{"formula": "CdHgZn2Te4", "sg": "P-42m, tetragonal", "xc": "DFT (PBEsol)", "bulk modulus B [GPa]": 46}
{"formula": "Bi2O2Se", "sg": "I4/mmm", "case": "+3% shear strain between [001] and [110]", "xc": "hybrid DFT (HSE06)", "remark": "without LO-TO splitting", "highest-frequency Γ mode without LO–TO splitting [1/cm]": 440}